Computed values

wurtzite GaN [P63mc], Mn on Ga's site next to a vacancy of Ga, charge -3, spin 2, about Cs symmetry, nucleus: Ga with 4 N at 1.93 to 1.96 Å, 3.27 Å from the atom with the most spin, mean of 2 alike / DD-PBE0 on HSE06 geometries (remark: may be spin-contaminated; the isotropic part lacks core polarization) / ⁶⁹Ga isotropic hyperfine coupling: 10.4 MHz / dipolar hyperfine coupling T(⁶⁹Ga) (A∥ = A_iso + 2T): 0.69 MHz